Q: What does mBEEF give for neutral V(P) (site 1 of 2) in Al5P3Sb2 (#44) (pure-element reservoirs, 50-atom supercell) (remark: doubtful: it includes the strain energy of another functional's geometry)?
A: The defect formation energy is 4.25 eV.